Crystal & Space group & Theory & Remark & Excess enthalpy over a mechanical mixture of Cm GeSi2C2Sn and Cm PbSi2C2Sn [meV/atom] \\
\hline
PbGeSi4C4Sn2 & Cm & PBE & doubtful: it includes the strain energy of another functional's geometry & -0.183 \\